| compound | symmetry | system | theory | density of states within about 0.2 eV of the Fermi level [states/eV per atom] | mean Fermi velocity [10⁵ m/s] | energy relative to the unstrained cell [meV/atom] | uniaxial stress, positive in tension [GPa] |
|---|---|---|---|---|---|---|---|
| La$_2$CuAl | P4/mmm | uniaxial strain ∥ [001]: -1% | vdW-DF-cx | 0.881 | 3.220 | 0.350 | -0.412 |